DFT results

At the r2SCAN+rVV10 with HSE06 band edges level, Fm-3m CaF2(110) on P-43m Cu3TaS4(110) shows a valence-band offset (CaF2 minus Cu3TaS4) of -4.24 eV and a conduction-band offset (CaF2 minus Cu3TaS4) of 2.41 eV. At the r2SCAN level, PdAlO2 (space group R-3m, rhombohedral) shows a shear modulus of 103 GPa and a modulus of elasticity of 265 GPa. According to r2SCAN+rVV10 with HSE06 band edges, the rhombohedral Al2O3(01-12)/BeS(110) heterojunction has a valence-band offset (Al2O3 minus BeS) of -2.96 eV and a conduction-band offset (Al2O3 minus BeS) of 1.15 eV. At the r2SCAN+rVV10 level, SrHfO3(001) grown on AlGaAs2(100) [zincblende (110)] shows an interfacial work of separation of 1.85 J m⁻², a shortest nearest-neighbour distance across the interface of 1.77 Å and an interface dipole of -1.62 eV. According to r2SCAN+rVV10, P63/mmc Sr(0001) on Fd-3m YNi2(111) has a shortest nearest-neighbour distance across the interface of 2.89 Å. At the r2SCAN with HSE06 band edges level, a Rh/ZnTe(001) Schottky junction (remark: this method failed a lab check: a barrier's change between two contacts on one III–V crystal; this method failed a lab check: a barrier's change between two nitrides or other such compounds on Si or Ge) shows an electron Schottky barrier of 1.41 eV and a hole Schottky barrier of 0.553 eV. According to r2SCAN+rVV10 with HSE06 band edges, the cubic CdS(110)/Ge(110) heterojunction has a valence-band offset (CdS minus Ge) of -1.90 eV and a conduction-band offset (CdS minus Ge) of -0.465 eV. Experimentally, the interface of Ge with CdS has a valence band offset of 1.75 eV (in size, amorphous Ge on cleaved CdS, photoemission) and a conduction band offset of 0 eV (in size, amorphous Ge on cleaved CdS, photoemission). According to HSE06 with spin–orbit coupling, a Si1−xGex (x = 0.75)/Si1−xGex (x = 0.40625) heterostructure, pseudomorphic on Si0.25Ge0.75(001) has a conduction-band offset (Si0.59375Ge0.40625 minus Si0.25Ge0.75) of -0.355 eV, a valence-band offset (Si0.25Ge0.75 minus Si0.59375Ge0.40625) of 0.203 eV, a computed bandgap of Si0.25Ge0.75 of 0.925 eV and a computed bandgap of Si0.59375Ge0.40625 of 0.772 eV.